Si(111) with an overlayer of SiO2, O atom (bonded to 2 Si at 1.63 to 1.65 Å with an angle of 141°; 4.1 Å from the defect's centre; 0.8 Å into the amorphous SiO2 from the interface) at a Si dangling bond (backed by three Si, a centre of the Pb family) (charge +1; 1.3 Å into the Si from the interface) in a stack
functional: HSE06 hybrid DFT
remark: one small model of the interface
ground-state intrinsic atomic orbital charge q_IAO of O: -0.90 e